Calculated properties

compound; symmetry; method; modulus of rigidity [GPa]; elastic modulus [GPa]; Poisson ratio (ν); crystallographic density Dx [g cm⁻³]; bulk modulus of elasticity [GPa]; elastic anisotropy index Aᵁ
Ba2Ag2Al3; C2/m, no. 12; r2SCAN; 14.4; 38.3; 0.33; 4.69; 35.5; 4.3
Y3PtAl5; P-62m, no. 189; r2SCAN; 67.6; 163; 0.21; 5.35; 92.1; 0.32
Ho2CuGe4O12; P-1, no. 2; r2SCAN; 45.0; 118; 0.31; 5.85; 93.8; 1.0
ordered Sr0.5Ca0.5N2; C2, no. 5; r2SCAN; 36.0; 91.9; 0.28; 3.59; 67.9; 0.83